PBEsol gives the (101) face of Sn₃Sc₄Y₂O₂ in I4/mmm, no. 139 (4.3 Å slab) a surface energy of 1.23 J/m².
PBEsol gives a Mn-for-Rh substitution (Mn_Rh) in Co₂RhFe in I4̄m2, no. 119 (1 out of 8) (remark: doubtful) a density of states within about 0.4 eV of the Fermi level of 1.403 states/eV per atom, a spin polarisation near the Fermi level of -6.87 %, a net spin moment of the cell of 39.87 μB and a largest spin moment on one atom of 2.687 μB.
DD-r2SCANH gives ordered ZnSe₀.₂₅S₀.₇₅ in Cm, no. 8 a calculated band gap of 3.54 eV.
r2SCAN gives In₂SiO₅ in P1̄, no. 2 an energy of formation of -2.27 eV per atom.